Q: What does DFT-r2SCAN give for Cu replacing Al at the (211) twin in θ CuAl2 (1 antisite/0.74 nm²) (remark: not checked against measurements)?
A: The minimum segregation energy over all sites, relative to a substitutional site in bulk CuAl2 (negative if bound) is -0.49 eV.